Calculations on an In atom (bonded to 5 O; 2.21 Å from the defect) at an O vacancy (charge +2; the missing O was bonded to 3 In; nearest metals In at 2.1 Å, In at 2.2 Å, In at 2.2 Å, Zn at 3.0 Å and In at 3.2 Å) in amorphous InGaZnO$_{4}$ with HSE06 on r2SCAN geometries (remark: such values missed their lab check, which had only other elements; a learned potential made the glass) yield a nuclear quadrupole interaction constant C_Q(¹¹⁵In) of -252 MHz.